{"formula": "Mo1 S4 Ti1", "sg": "P-6m2", "xc": "DFT-LDA", "remark": "doubtful", "N(E) within ~0.4 eV of EF [states/eV per atom]": 0.225}
{"formula": "Ge1 Si1 Ti1", "sg": "F222", "xc": "GGA-PBE", "N(E) within ~0.4 eV of EF [states/eV per atom]": 0.366}
{"formula": "B3 Co1 Ni2", "sg": "Amm2", "xc": "GGA-PBEsol", "N(E) within ~0.4 eV of EF [states/eV per atom]": 0.412}
{"formula": "Ge1 Ir1 Ni3 Si3", "sg": "Pm", "xc": "r2SCAN+rVV10", "N(E) within ~0.4 eV of EF [states/eV per atom]": 0.269}
{"formula": "Nb6CN2", "sg": "P312", "xc": "optB88-vdW", "N(E) within ~0.4 eV of EF [states/eV per atom]": 0.383, "energy relative to the composition-weighted average of Nb2N and Nb2C in their P-31m forms [meV per atom]": -21.88}
{"formula": "C6 Si5 V1", "sg": "P-4m2", "xc": "DFT-LDA", "N(E) within ~0.4 eV of EF [states/eV per atom]": 0.203}
{"formula": "TaWSe4", "sg": "P-6m2", "xc": "DFT-LDA", "N(E) within ~0.4 eV of EF [states/eV per atom]": 0.376}
{"formula": "Au2 Ga2 In1", "sg": "P6_3/mmc", "xc": "optB86b-vdW", "N(E) within ~0.4 eV of EF [states/eV per atom]": 0.346}
{"formula": "La1 Pd2 Sb2", "sg": "P4/nmm", "case": "substitutional Pb impurity at the Sb site (PbSb) (4-fold site), 25% Pb", "xc": "WC", "N(E) within ~0.4 eV of EF [states/eV per atom]": 0.462}
{"formula": "As1 Nb1 P1", "sg": "C2/m", "case": "neutral antisite P on the As sublattice (PAs), 36-atom cell", "xc": "GGA-PBEsol", "N(E) within ~0.4 eV of EF [states/eV per atom]": 0.171}
{"formula": "ordered SnS0.75Se0.5Te0.75", "sg": "Pm", "case": "substitutional Cl impurity at the Se site (ClSe) (site 1 of 2), 1 in 4", "xc": "r²SCAN", "N(E) within ~0.4 eV of EF [states/eV per atom]": 0.222}
{"formula": "VOCl", "case": "Se substituting for Cl in a sheet, 12.5% Se", "xc": "DFT-LDA", "N(E) within ~0.4 eV of EF [states/eV per atom]": 0.744, "spin polarisation near the Fermi level [%]": 86.28, "net spin magnetisation per cell [μ_B]": 14.96, "largest on-site spin moment [μ_B]": 1.851}